## Hf₂TaSe₆ (space group R-3, #148), (0001) biaxial strain, ε = +0.8%
rev-vdW-DF2 results
N(E) within ~0.2 eV of EF: 0.419 states/eV per atom
strain energy per atom: 1.319 meV per atom
mean in-plane stress σ∥ (positive = tensile): 1.132 GPa

## Zr₃TaGa₂ (space group P-3m1, #164)
SG4 results
N(E) within ~0.2 eV of EF: 0.782 states/eV per atom

## Mg₂Zn₂SSe₃ (space group P-42₁m, #113)
DFT-HSE06 results
calculated minimum direct energy gap: 3.089 eV
optical transition energy (median): 7.157 eV

## Ca2La2CuAgO8 (space group Amm2)
DFT-PBEsol results
calculated band-gap energy: 0.00 eV

## Cs3NbO4 (space group Imm2), -1.5% biaxial strain in the (001) plane
PET-OMAD-S (machine-learned potential) results
strain energy per atom: 1.629 meV per atom
mean in-plane stress σ∥ (positive = tensile): -0.710 GPa

## AsSe (space group C2/c, #15), under 3 GPa
HSE06+D3(BJ) results
calculated band-gap energy: 1.34 eV
observed: AsSe (amorphous) at ambient pressure: optical gap 1.55 eV (298 K, photon energy where absorption coefficient is about 8 cm-1, optical transmission)

## GdHgGa (space group P63/mmc), +2% uniaxial strain along [1-100]
DFT (LDA) results
net spin moment: 2.41 μB/atom

## Mg₆S₃SeTe₂ (space group Cm, #8)
DFT (LDA) results
remark: doubtful: it includes the strain energy of another functional's geometry
heat of formation: -1.22 eV/atom

## FeIr₃ (space group P6₃/mmc, #194), lattice fixed to that of MoIr₃
OFR2 results
near-EF spin polarization: 55.69 %
maximum local spin moment: 2.895 μB

## Cs₂AlH₄F (space group P4/mmm, #123)
DFT-r2SCAN results
heat of formation: -0.94 eV/atom

## CoNi6Sb (space group P4/mmm), +0.5% biaxial strain in the (110) plane
DFT-r2SCAN results
N(E) within ~0.2 eV of EF: 0.922 states/eV per atom
near-EF spin polarization: -64.87 %
maximum local spin moment: 2.088 μB
strain energy per atom: 0.537 meV per atom
mean in-plane stress σ∥ (positive = tensile): 1.675 GPa

## C18F12 (space group C2/c)
rVV10 results
lowest q = 0 optical phonon frequency ν_opt (minus sign if imaginary): 10.32 cm⁻¹